Calculated properties

formula, system, method, remark, ¹⁷O quadrupolar coupling constant C_Q [MHz], EFG asymmetry parameter η
InGaZnO4 in the amorphous state, "O atom (bonded to 1 In, 1 Ga and 2 Zn; 3.29 Å from the defect) at an O vacancy holding two H (charge +2; as one H on metal and a hydroxyl; the missing O was bonded to 2 Ga and 1 Zn; nearest metals Ga at 1.8 Å, Ga at 1.9 Å, Zn at 2.5 Å, Zn at 3.9 Å and Ga at 3.9 Å)", r²SCAN, such values missed their lab check; a learned potential made the glass, 3.76, 0.46